Relaxed structures from a DFT study of interstitial Cu near the interface of SiO2 on Si3N4

They can include metastable forms and reference structures, such as a clean host or a free molecule. Learned potentials proposed many of the starting structures, and made any amorphous part.

A periodic cell (CuH11N81O75Si97, charge -1), relaxed in r2SCAN:
265
Lattice="11.3 0 0 0 11.3 0 0.0291 0.0511 25.4063" pbc="T T T"
O 8.463 8.874 0.004
O 6.35 10.19 0.175
N 1.853 6.532 0.274
Si 6.924 8.672 0.274
Si 3.213 9.766 0.3
O 8.999 5.905 0.356
N 10.738 7.882 0.414
O 10.514 10.606 0.397
Si 9.517 2.081 0.717
O 5.043 6.013 0.803
N 4.229 8.436 0.826
N 1.684 9.293 0.88
Si 1.102 1.869 0.969
Si 6.095 4.818 1.047
O 10.939 2.723 1.121
Si 3.414 3.837 1.1
N 3.774 11.164 1.1
N 8.246 3.013 1.297
Si 5.498 10.926 1.297
O 2.544 2.491 1.403
Si 10.023 6.632 1.367
N 6.212 1.069 1.627
N 5.026 3.535 1.621
N 9.164 0.746 1.924
N 11.245 5.455 1.859
Si 1.597 6.138 1.876
N 6.664 8.009 1.86
Si 10.607 11.093 1.969
Si 7.71 1.555 2.159
N 0.699 0.819 2.275
N 2.726 4.917 2.251
N 7.108 5.275 2.399
Si 5.056 8.452 2.385
Si 1.321 9.181 2.567
Si 5.444 2.216 2.673
Si 8.014 3.874 2.769
N 5.211 10.087 2.832
Si 7.411 6.911 2.933
N 9.178 7.069 2.882
N 10.991 9.715 2.902
Si 3.745 11.03 2.881
N 1.502 7.515 3.028
H 10.289 8.985 2.961
N 6.995 2.587 3.431
Si 11.006 4.563 3.355
H 3.656 6.895 3.456
N 2.398 10.156 3.526
N 4.252 1.298 3.6
N 0.922 3.398 3.685
N 9.501 3.825 3.678
N 4.432 7.495 3.688
Si 0.727 1.672 3.824
Si 2.43 4.223 3.779
H 9.72 1.78 4.041
N 10.482 1.29 4.478
N 11.195 5.946 4.55
Si 9.688 6.671 4.513
N 6.86 7.341 4.583
N 2.463 5.649 4.675
Si 1.371 6.882 4.667
N 1.954 1.123 4.939
N 3.449 3.508 4.971
Si 3.519 1.848 5.102
N 8.479 5.511 5.116
Si 5.271 7.186 5.148
Si 1.901 10.693 5.1
H 7.39 2.476 5.194
Si 9.07 3.967 5.41
N 0.336 10.381 5.68
Si 10.298 0.288 5.785
N 9.309 7.734 5.841
N 8.074 2.683 5.939
Si 3.32 4.966 5.928
Si 7.822 6.801 5.918
N 4.882 5.643 6.012
N 1.867 7.659 6.177
N 3.082 10.114 6.243
H 10.973 4.84 6.298
N 8.937 10.651 6.272
H 5.561 10.653 6.411
N 10.243 4.203 6.596
N 5.087 8.248 6.551
N 4.185 1.512 6.683
Si 3.37 8.49 6.775
Si 9.319 9.048 6.881
Si 4.291 11.107 6.966
N 10.749 0.824 7.324
N 2.282 5.139 7.344
Si 5.807 5.242 7.422
N 7.028 6.519 7.395
Si 0.374 10.612 7.382
Si 7.489 2.46 7.532
N 6.081 3.515 7.643
Si 1.832 6.767 7.715
N 7.721 9.124 7.744
Si 6.349 8.103 7.848
Si 8.003 10.862 7.751
N 6.819 0.839 7.915
N 10.776 9.26 7.955
Si 4.691 2.525 8.083
N 1.649 0.178 8.154
Si 10.28 3.758 8.211
N 0.613 3.125 8.275
N 3.173 7.659 8.307
Si 0.551 1.464 8.416
N 8.945 2.689 8.493
Si 1.978 4.042 8.621
N 4.235 10.819 8.697
N 4.914 5.519 8.84
N 3.288 3.073 8.885
N 0.598 6.93 8.935
Si 5.683 0.347 9.235
N 8.895 11.14 9.196
Si 0.254 8.581 9.305
Si 4.304 6.992 9.432
Si 2.616 10.938 9.441
N 5.63 8.12 9.463
Si 9.42 1.443 9.588
N 10.235 4.835 9.553
H 5.284 4.96 9.601
N 5.116 1.836 9.71
N 1.712 9.519 9.877
N 11.103 1.248 9.977
H 9.366 4.832 10.068
N 1.717 4.81 10.156
Si 0.252 5.717 10.193
N 6.485 10.623 10.298
Si 3.585 2.275 10.421
N 2.432 0.969 10.674
Si 8.069 11.157 10.687
Si 5.88 9.115 10.844
N 10.91 8.665 10.896
N 8.454 1.56 10.986
N 3.868 6.473 11.03
H 8.797 7.035 11.048
Si 2.929 5 11.35
Si 0.66 0.844 11.384
Si 1.182 9.193 11.474
N 3.672 3.456 11.718
N 11.167 6.229 11.835
Si 9.975 7.524 11.777
O 7.051 8.727 11.94
N 4.475 9.154 11.908
Si 3.771 7.617 12.318
N 0.956 10.658 12.285
N 8.711 10.741 12.251
N 2.041 7.988 12.402
Si 9.088 1.159 12.505
N 10.796 1.581 12.606
O 2.23 5.391 12.779
O 5.607 4.717 12.949
Si 1.151 6.592 12.94
Si 7.44 9.924 13.023
N 6.091 11.05 13.034
Si 4.516 3.523 13.275
N 9.613 8.145 13.336
Si 4.618 10.225 13.314
H 10.196 8.95 13.544
O 3.277 11.119 13.514
O 5.391 2.223 13.612
O 8.03 1.632 13.673
N 4.661 7.032 13.756
Si 1.719 10.735 13.807
Si 6.017 5.943 13.929
O 7.462 6.738 13.899
Si 6.501 1.13 13.966
Si 0.121 1.87 14.152
O 1.164 3.093 14.24
O 0.831 6.869 14.519
Si 8.411 7.928 14.545
O 0.957 0.567 14.631
O 3.584 3.74 14.63
O 1.537 9.407 14.677
N 7.559 9.429 14.677
N 4.841 9.526 14.897
O 10.228 2.095 15.191
O 6.212 5.145 15.337
Si 4.518 7.896 15.251
O 6.381 0.518 15.479
Si 2.231 3.307 15.463
Si 1.532 8.005 15.471
Si 6.257 10.182 15.668
O 3.05 7.593 15.832
O 9.111 7.745 15.985
O 2.425 1.898 16.293
O 5.636 7.38 16.337
O 1.523 4.383 16.493
Si 6.326 5.943 16.741
Si 10.216 1.972 16.799
O 10.526 5.822 16.898
O 0.833 8.257 16.893
O 8.722 1.53 17.156
O 0.082 0.978 17.29
Si 9.3 6.793 17.284
O 6.051 9.981 17.275
Si 1.692 0.924 17.425
O 7.817 6.095 17.37
O 10.524 3.38 17.474
Si 0.203 4.655 17.464
O 1.987 10.604 17.475
O 5.439 5.087 17.743
Si 1.264 9.271 18.109
Si 7.942 1.788 18.542
O 4.627 2.812 18.603
O 7.241 3.248 18.581
O 6.803 0.701 18.698
O 9.653 7.541 18.688
Si 5.778 10.787 18.677
O 2.218 1.583 18.806
Si 5.78 3.925 18.811
O 11.14 9.701 18.762
O 4.341 0.189 18.925
O 0.572 4.97 18.971
O 2.213 8.458 19.158
Si 3.749 1.658 19.34
Si 9.998 8.876 19.572
O 9.03 1.51 19.693
O 8.581 9.629 19.761
O 6.046 9.827 19.959
O 5.81 4.714 20.206
O 3.811 6.533 20.301
Si 2.51 7.506 20.477
Si 0.762 5.016 20.602
O 1.213 6.58 20.748
O 1.895 3.882 20.803
O 3.762 2.059 20.897
Si 7.397 9.861 20.863
O 10.592 8.797 21.089
Si 8.95 1.033 21.24
Si 4.854 5.611 21.164
O 10.641 4.584 21.328
O 7.654 0.054 21.494
O 10.226 0.113 21.595
O 2.87 8.515 21.705
Si 3.059 3.283 21.751
O 8.909 2.459 22.01
O 5.811 6.583 22.012
O 7.339 8.724 22.017
O 4.128 4.475 22.056
Si 10.849 10.03 22.147
O 1.131 10.344 22.334
Si 10.063 3.539 22.458
O 11.27 2.58 22.889
Si 6.856 7.426 22.893
Si 2.191 9.279 22.947
O 2.564 2.575 23.091
O 1.651 5.372 23.089
O 8.123 6.467 23.261
O 10.132 9.567 23.52
O 9.367 4.292 23.742
O 1.233 8.274 23.78
Si 1.195 2.756 23.966
O 3.782 6.774 23.969
O 3.232 9.879 24.057
Si 2.574 5.677 24.299
Si 8.338 5.345 24.421
N 6.206 7.836 24.424
H 9.447 1.67 24.742
O 1.182 1.315 24.884
O 3.425 4.435 25.006
O 6.923 4.76 25.003
Si 4.766 7.253 25.14
Si 9.995 9.315 25.102
Cu 0.543 4.422 25.348
Si 1.093 8.029 25.357

A periodic cell (CuH11N81O75Si97, net moment 1 μB), relaxed in r2SCAN:
265
Lattice="11.3 0 0 0 11.3 0 0.0291 0.0511 25.4063" pbc="T T T"
Si 1.075 8.019 0.003
O 6.367 10.191 0.158
O 9.064 5.874 0.339
Si 6.907 8.661 0.253
Si 3.224 9.793 0.302
N 1.915 6.616 0.38
N 10.749 7.888 0.437
O 10.48 10.595 0.384
Si 9.573 2.145 0.681
O 5.019 5.988 0.742
N 4.236 8.451 0.805
Si 1.148 1.812 0.943
O 11.066 2.826 0.876
N 1.69 9.348 0.904
Si 6.109 4.832 1.031
Si 3.427 3.862 1.13
N 3.798 11.192 1.089
O 2.535 2.516 1.335
N 8.313 3.076 1.279
Si 5.527 10.944 1.282
Si 10.039 6.632 1.39
N 6.255 1.085 1.604
N 5.042 3.541 1.6
N 6.652 8.004 1.84
N 9.227 0.835 1.89
N 11.258 5.489 1.914
Si 1.593 6.163 1.943
Si 10.605 11.102 1.949
Si 7.749 1.609 2.117
N 0.672 0.862 2.255
N 2.727 4.921 2.275
N 7.112 5.3 2.379
Si 5.058 8.466 2.379
Si 1.333 9.212 2.593
Si 5.475 2.227 2.659
Si 8.04 3.917 2.766
N 5.229 10.104 2.813
Si 7.408 6.932 2.934
N 9.173 7.086 2.882
N 10.996 9.746 2.902
Si 3.77 11.054 2.879
H 10.3 9.013 2.987
N 1.504 7.551 3.074
N 7.028 2.617 3.394
Si 11.015 4.599 3.395
H 3.613 6.97 3.477
N 2.412 10.2 3.523
N 4.273 1.327 3.586
N 0.922 3.415 3.689
N 9.514 3.846 3.688
N 4.431 7.519 3.685
Si 0.726 1.697 3.835
Si 2.43 4.239 3.807
H 9.727 1.823 4.074
N 10.484 1.293 4.471
Si 9.68 6.693 4.521
N 11.189 5.973 4.586
N 6.851 7.363 4.575
N 2.453 5.668 4.693
Si 1.365 6.908 4.71
N 1.968 1.145 4.924
N 3.456 3.528 4.983
Si 3.535 1.868 5.104
N 8.463 5.528 5.101
Si 1.913 10.717 5.11
H 7.393 2.481 5.202
Si 5.265 7.208 5.153
Si 9.06 3.991 5.423
N 0.347 10.398 5.677
Si 10.301 0.296 5.789
N 9.297 7.751 5.84
N 8.077 2.694 5.94
Si 3.323 4.987 5.944
Si 7.811 6.819 5.916
N 4.884 5.662 6.014
N 1.868 7.68 6.205
N 3.091 10.128 6.242
H 10.93 4.908 6.332
N 8.939 10.661 6.272
H 5.571 10.666 6.404
N 10.219 4.245 6.617
N 5.087 8.265 6.557
N 4.195 1.523 6.677
Si 3.374 8.507 6.797
Si 9.317 9.06 6.89
Si 4.304 11.118 6.966
N 10.753 0.834 7.323
N 2.287 5.154 7.356
Si 5.81 5.255 7.425
N 7.028 6.532 7.393
Si 0.377 10.621 7.385
Si 7.49 2.469 7.538
N 6.083 3.526 7.639
Si 1.839 6.779 7.739
N 7.721 9.138 7.746
Si 8.005 10.875 7.754
N 6.82 0.85 7.915
Si 6.352 8.115 7.857
N 10.779 9.267 7.953
Si 4.695 2.536 8.087
N 1.652 0.188 8.153
Si 10.276 3.771 8.224
N 0.611 3.137 8.268
N 3.182 7.67 8.323
Si 0.553 1.475 8.419
N 8.947 2.695 8.496
Si 1.978 4.049 8.626
N 4.239 10.828 8.695
N 4.92 5.526 8.844
N 3.288 3.076 8.884
N 0.598 6.937 8.944
Si 5.686 0.355 9.239
N 8.899 11.15 9.197
Si 0.253 8.59 9.31
Si 4.313 6.997 9.445
Si 2.617 10.947 9.442
N 5.637 8.127 9.469
Si 9.421 1.452 9.596
N 10.236 4.839 9.568
H 5.289 4.963 9.603
N 5.12 1.846 9.71
N 1.71 9.528 9.877
N 11.106 1.26 9.981
H 9.372 4.833 10.091
N 1.721 4.815 10.162
Si 0.256 5.721 10.203
N 6.487 10.63 10.302
Si 3.588 2.28 10.423
N 2.435 0.975 10.675
Si 8.072 11.162 10.689
N 10.911 8.672 10.9
Si 5.882 9.122 10.851
N 8.454 1.565 10.991
N 3.875 6.477 11.039
H 8.801 7.036 11.047
Si 0.663 0.85 11.387
Si 2.935 5.004 11.356
Si 1.184 9.198 11.476
N 3.679 3.46 11.72
N 11.171 6.234 11.84
Si 9.977 7.527 11.778
O 7.054 8.727 11.942
N 4.477 9.161 11.914
Si 3.774 7.623 12.325
N 0.959 10.664 12.288
N 8.716 10.743 12.25
N 2.043 7.993 12.407
Si 9.091 1.16 12.508
N 10.795 1.585 12.612
O 2.235 5.394 12.785
Si 1.155 6.594 12.942
O 5.613 4.72 12.958
Si 7.446 9.923 13.022
N 6.097 11.05 13.041
Si 4.528 3.521 13.274
N 9.615 8.143 13.337
Si 4.617 10.233 13.319
H 10.194 8.953 13.544
O 3.273 11.122 13.527
O 5.406 2.223 13.608
O 8.044 1.628 13.686
N 4.66 7.037 13.765
Si 1.713 10.736 13.814
Si 6.012 5.944 13.942
O 7.462 6.731 13.92
Si 6.512 1.131 13.97
Si 0.121 1.874 14.155
O 1.19 3.076 14.222
O 0.836 6.865 14.523
Si 8.417 7.925 14.546
O 0.934 0.556 14.642
O 3.6 3.727 14.636
O 1.532 9.409 14.686
N 7.569 9.427 14.675
N 4.845 9.532 14.903
O 10.251 2.147 15.213
Si 4.518 7.904 15.258
O 6.186 5.146 15.357
O 6.392 0.518 15.485
Si 2.246 3.284 15.451
Si 1.532 8.003 15.47
Si 6.272 10.18 15.655
O 3.051 7.604 15.846
O 9.126 7.744 15.985
O 2.422 1.871 16.286
O 5.635 7.391 16.349
O 1.532 4.36 16.485
Si 6.324 5.957 16.749
Si 10.229 1.974 16.814
O 10.519 5.785 16.883
O 0.819 8.234 16.892
O 8.727 1.55 17.166
O 0.073 0.944 17.285
Si 9.306 6.777 17.269
O 6.091 9.964 17.264
Si 1.682 0.893 17.409
Si 0.219 4.643 17.446
O 7.823 6.089 17.363
O 10.57 3.351 17.548
O 1.98 10.572 17.495
O 5.455 5.13 17.795
Si 1.234 9.244 18.11
Si 7.939 1.786 18.547
O 4.628 2.794 18.483
O 7.235 3.246 18.606
O 6.807 0.692 18.708
O 9.668 7.506 18.686
Si 5.792 10.768 18.651
O 2.219 1.565 18.788
Si 5.762 3.907 18.795
O 11.112 9.695 18.752
O 4.347 0.168 18.865
O 0.616 5.022 18.948
Si 3.771 1.644 19.244
O 2.128 8.394 19.19
Si 9.987 8.85 19.559
O 9.017 1.498 19.709
O 8.568 9.594 19.757
O 6.027 9.804 19.94
O 5.703 4.598 20.245
O 3.802 6.528 20.31
Si 2.483 7.475 20.505
Si 0.73 4.972 20.565
O 3.832 2.09 20.797
Si 7.373 9.818 20.845
O 1.827 3.825 20.857
O 1.25 6.484 20.898
O 10.596 8.763 21.075
Si 8.914 0.985 21.239
Si 4.811 5.577 21.175
O 10.62 4.513 21.3
O 7.625 11.306 21.494
O 10.197 0.074 21.598
Si 3.076 3.227 21.681
O 2.846 8.497 21.723
O 8.864 2.408 22.035
O 5.807 6.503 22.029
O 7.319 8.666 21.985
O 3.996 4.506 22.095
Si 10.831 9.992 22.138
O 1.109 10.331 22.349
Si 10.042 3.467 22.425
O 11.251 2.457 22.812
Si 6.854 7.38 22.88
O 2.606 2.42 22.989
Si 2.182 9.279 22.962
O 8.135 6.435 23.255
O 1.308 5.329 23.525
O 10.128 9.521 23.514
O 9.429 4.262 23.741
Si 1.229 2.489 23.818
O 1.255 8.266 23.822
O 3.729 6.761 23.947
O 3.226 9.9 24.056
Si 8.373 5.326 24.42
Si 2.534 5.743 24.438
N 6.186 7.825 24.394
H 9.455 1.7 24.722
O 1.235 1.196 24.869
Cu 0.394 4.323 24.923
O 3.31 4.424 25.027
O 6.95 4.758 24.993
Si 4.746 7.261 25.114
Si 9.981 9.287 25.097
O 8.482 8.866 25.381

A periodic cell (CuH11N81O75Si97, charge +1), relaxed in r2SCAN:
265
Lattice="11.3 0 0 0 11.3 0 0.0291 0.0511 25.4063" pbc="T T T"
O 6.3 10.149 0.132
Si 6.881 8.634 0.237
N 1.802 6.48 0.321
Si 3.22 9.734 0.295
O 10.527 10.605 0.314
O 8.983 5.941 0.353
N 10.723 7.883 0.404
Si 9.572 2.149 0.666
O 5.002 5.922 0.764
N 4.19 8.364 0.798
O 11.058 2.837 0.894
N 1.679 9.273 0.868
Si 1.177 1.928 1.032
Si 6.125 4.796 1.072
N 3.772 11.149 1.084
N 8.308 3.066 1.289
Si 3.48 3.816 1.298
Si 5.505 10.913 1.278
Si 9.981 6.683 1.407
N 6.255 1.041 1.621
O 2.553 2.522 1.622
N 5.085 3.513 1.714
N 9.227 0.81 1.825
N 6.629 7.962 1.816
N 11.19 5.49 1.918
Si 10.611 11.099 1.895
Si 1.552 6.148 1.954
Si 7.758 1.577 2.105
N 0.672 0.851 2.217
N 2.707 4.946 2.308
N 7.121 5.279 2.409
Si 5.031 8.412 2.366
Si 1.311 9.19 2.567
Si 5.505 2.158 2.727
Si 8.035 3.885 2.794
N 10.981 9.743 2.849
N 5.205 10.05 2.793
N 9.148 7.127 2.892
Si 3.757 11.012 2.887
Si 7.387 6.925 2.951
H 10.268 9.036 2.987
N 1.475 7.532 3.053
N 7.064 2.553 3.415
Si 10.975 4.602 3.432
H 3.643 6.857 3.461
N 2.384 10.172 3.507
N 4.296 1.264 3.626
N 0.878 3.414 3.698
N 9.492 3.837 3.72
N 4.408 7.476 3.677
Si 0.704 1.682 3.831
Si 2.384 4.231 3.838
H 9.723 1.876 4.108
N 10.456 1.263 4.429
Si 9.659 6.717 4.532
N 11.166 5.988 4.574
N 6.828 7.375 4.575
N 2.421 5.66 4.711
Si 1.352 6.911 4.715
N 1.954 1.132 4.896
N 3.429 3.515 4.98
Si 3.52 1.853 5.111
N 8.443 5.55 5.091
Si 1.89 10.703 5.1
H 7.407 2.464 5.212
Si 5.244 7.202 5.158
Si 9.033 4.017 5.454
N 0.323 10.396 5.66
Si 10.277 0.297 5.776
N 9.28 7.766 5.845
Si 7.791 6.837 5.92
N 8.07 2.706 5.956
Si 3.308 4.981 5.956
N 4.869 5.654 6.009
N 1.848 7.69 6.197
N 3.076 10.133 6.228
N 8.916 10.669 6.266
H 10.874 4.985 6.373
H 5.554 10.669 6.399
N 5.066 8.267 6.549
N 10.181 4.299 6.645
N 4.175 1.526 6.679
Si 3.356 8.514 6.793
Si 9.299 9.075 6.897
Si 4.287 11.121 6.964
N 10.742 0.849 7.298
N 2.272 5.161 7.358
Si 5.793 5.26 7.431
N 7.007 6.541 7.391
Si 0.36 10.633 7.372
Si 7.472 2.479 7.551
N 6.065 3.534 7.64
Si 1.82 6.785 7.739
N 7.701 9.148 7.742
Si 7.983 10.888 7.75
N 6.798 0.861 7.91
Si 6.332 8.126 7.859
N 10.764 9.28 7.945
N 1.636 0.2 8.139
Si 4.676 2.543 8.089
Si 10.256 3.788 8.243
N 0.589 3.151 8.261
N 3.163 7.68 8.315
Si 0.534 1.487 8.407
N 8.932 2.707 8.499
Si 1.958 4.057 8.63
N 4.221 10.834 8.689
N 4.899 5.537 8.844
N 3.268 3.084 8.878
N 0.576 6.945 8.936
Si 5.666 0.363 9.236
N 8.883 11.163 9.186
Si 0.238 8.601 9.304
Si 4.294 7.011 9.443
Si 2.598 10.96 9.435
N 5.615 8.141 9.463
Si 9.406 1.462 9.595
N 10.217 4.852 9.585
H 5.266 4.976 9.605
N 5.101 1.854 9.706
N 1.695 9.54 9.868
N 11.09 1.267 9.967
H 9.368 4.822 10.131
N 1.706 4.827 10.16
Si 0.241 5.734 10.207
N 6.474 10.64 10.291
Si 3.571 2.293 10.42
N 2.417 0.989 10.665
Si 8.057 11.173 10.679
Si 5.864 9.137 10.847
N 10.897 8.686 10.89
N 8.435 1.577 10.984
N 3.857 6.497 11.034
H 8.788 7.05 11.044
Si 0.649 0.863 11.377
Si 2.923 5.021 11.353
Si 1.169 9.213 11.47
N 3.674 3.479 11.709
N 11.16 6.25 11.838
Si 9.965 7.542 11.771
O 7.038 8.742 11.934
N 4.46 9.186 11.908
N 8.707 10.754 12.235
Si 3.759 7.646 12.318
N 0.944 10.679 12.279
N 2.029 8.012 12.402
Si 9.081 1.171 12.497
N 10.782 1.602 12.597
O 2.224 5.411 12.78
O 5.613 4.754 12.928
Si 1.144 6.611 12.938
Si 7.433 9.944 13.005
N 6.086 11.076 13.031
Si 4.537 3.549 13.253
N 9.619 8.168 13.326
Si 4.605 10.261 13.314
H 10.187 8.988 13.519
O 3.258 11.147 13.522
O 5.416 2.255 13.596
O 8.048 1.637 13.686
N 4.654 7.065 13.753
Si 1.698 10.757 13.805
Si 6.011 5.976 13.915
O 7.462 6.762 13.903
Si 6.51 1.154 13.963
Si 0.116 1.9 14.134
O 1.207 3.084 14.175
O 0.831 6.878 14.519
Si 8.418 7.955 14.527
O 0.907 0.572 14.633
O 3.61 3.763 14.614
O 1.521 9.43 14.678
N 7.568 9.453 14.654
N 4.842 9.564 14.901
O 10.266 2.214 15.207
Si 4.514 7.934 15.244
O 6.189 5.176 15.329
Si 2.254 3.303 15.407
O 6.389 0.541 15.478
Si 1.528 8.022 15.456
Si 6.284 10.2 15.636
O 3.048 7.632 15.838
O 9.124 7.789 15.97
O 2.437 1.885 16.234
O 5.638 7.426 16.329
O 1.525 4.37 16.448
Si 6.332 5.995 16.712
Si 10.247 2.011 16.803
O 10.503 5.805 16.829
O 0.808 8.246 16.878
O 8.758 1.557 17.168
Si 9.305 6.807 17.236
O 0.09 0.978 17.265
O 7.827 6.119 17.338
O 6.167 9.973 17.252
Si 1.697 0.911 17.356
Si 0.213 4.677 17.394
O 1.978 10.587 17.466
O 10.583 3.378 17.566
O 5.468 5.169 17.762
Si 1.213 9.274 18.078
O 4.686 2.81 18.351
Si 7.975 1.812 18.545
O 7.278 3.276 18.58
Si 5.842 10.785 18.62
O 6.844 0.719 18.729
O 2.264 1.587 18.724
Si 5.8 3.93 18.724
O 9.672 7.528 18.662
O 11.092 9.737 18.717
O 4.385 0.176 18.757
O 0.608 5.124 18.89
Si 3.832 1.66 19.109
O 2.079 8.42 19.186
Si 9.985 8.875 19.527
O 9.046 1.55 19.726
O 8.572 9.615 19.769
O 6.037 9.855 19.945
O 5.72 4.614 20.186
O 3.829 6.581 20.184
Si 0.739 4.995 20.485
Si 2.5 7.491 20.459
O 3.931 2.14 20.655
O 1.816 3.813 20.744
O 1.319 6.454 20.941
Si 7.38 9.865 20.853
O 10.619 8.781 21.038
Si 4.827 5.635 21.061
Si 8.959 1.022 21.248
O 10.654 4.571 21.295
O 7.669 0.045 21.51
Si 3.143 3.268 21.487
O 10.244 0.111 21.618
O 2.885 8.473 21.706
O 3.962 4.587 21.967
O 5.781 6.56 21.96
O 7.3 8.72 22.007
O 8.941 2.443 22.062
Si 10.842 9.994 22.117
Si 10.054 3.561 22.444
O 1.121 10.295 22.371
O 2.7 2.488 22.817
Si 6.817 7.411 22.847
Si 2.191 9.225 22.943
O 11.292 2.665 22.969
O 8.084 6.45 23.234
O 10.126 9.487 23.478
Si 1.415 2.872 23.658
O 9.44 4.362 23.758
O 1.387 4.592 23.833
O 1.277 8.155 23.771
O 3.691 6.556 23.982
O 3.223 9.834 24.052
Si 8.318 5.371 24.422
N 6.139 7.785 24.382
Si 2.578 5.511 24.567
H 9.476 1.753 24.689
O 1.497 1.799 24.87
O 6.93 4.74 25.007
O 3.379 4.23 25.149
Si 4.724 7.178 25.115
Si 9.966 9.297 25.064
Cu 11.24 4.726 25.39
Si 1.081 8.012 25.361
O 8.456 8.905 25.365
